## rhombohedral MoS₂, sheet, 3L
non-SCC DFTB+LJ (tight binding) results
hole effective mass mh* harmonically averaged over directions: 0.610 m_0

## ScGaAl₂O₆ (space group R3)
PBEsol results
remark: doubtful
hole effective mass mh* harmonically averaged over directions: 1.121 m_0

## AlCl3 (space group C2/m), sheet, 1 layer
rSCAN results
remark: doubtful
hole effective mass mh* harmonically averaged over directions: 1.910 m_0

## Sn2PbO4 (space group P42/mbc)
PBE results
remark: doubtful
hole effective mass mh* harmonically averaged over directions: 0.898 m_0

## ZnInAlO4 (space group Imma)
PBEsol results
remark: doubtful
hole effective mass mh* harmonically averaged over directions: 1.294 m_0

## ordered W₀.₅Mo₀.₅Se₂ (space group Pmma)
LDA results
hole effective mass mh* harmonically averaged over directions: 0.885 m_0

## ordered AlSb₀.₅As₀.₅ (space group Pmn2₁)
PBEsol results
hole effective mass mh* harmonically averaged over directions: 0.329 m_0
arithmetic mean of the Voigt and Reuss shear moduli: 33.32 GPa
Young's modulus (Voigt–Reuss–Hill average): 84.69 GPa
maximum phonon frequency at Γ (simulation cell): 359.1 1/cm

## Bi₂TaNbO₈ (space group Pm)
PBEsol results
hole effective mass mh* harmonically averaged over directions: 1.602 m_0

## MgCd₂ZnTe₂Se₂ (space group P1)
PBE results
hole effective mass mh* harmonically averaged over directions: 0.215 m_0
formation energy referenced to the I-4 phases of MgCd₂ZnTe₄ and MgCd₂ZnSe₄: 8.729 meV/atom

## ordered WSe₁.₅Te₀.₅, sheet
GLLB-SC results
hole effective mass mh* harmonically averaged over directions: 0.430 m_0

## ZrPtS2Se2 (space group Pm)
LDA results
hole effective mass mh* harmonically averaged over directions: 0.698 m_0

## SnGeS2 (space group P21/m)
rev-vdW-DF2 results
hole effective mass mh* harmonically averaged over directions: 0.462 m_0

## Cs₃KAg₂Bi₂ (space group Pm)
PBE results
hole effective mass mh* harmonically averaged over directions: 2.733 m_0
arithmetic mean of the Voigt and Reuss shear moduli: 4.92 GPa
Young's modulus (Voigt–Reuss–Hill average): 13.02 GPa
maximum phonon frequency at Γ (simulation cell): 154.4 1/cm
formation energy referenced to the Cmcm phases of K₂AgBi and Cs₂AgBi: 8.852 meV/atom
Poisson's ratio (Voigt–Reuss–Hill average): 0.325

## ScInGa₂O₆ (space group R3)
vdW-DF-cx results
remark: doubtful
hole effective mass mh* harmonically averaged over directions: 2.041 m_0

## SiO₂ (space group P6₃22)
r²SCAN+rVV10 results
hole effective mass mh* harmonically averaged over directions: 1.721 m_0

## Y₂AlGaO₆ (space group R-3)
PBEsol results
hole effective mass mh* harmonically averaged over directions: 1.062 m_0
maximum phonon frequency at Γ (simulation cell): 735.0 1/cm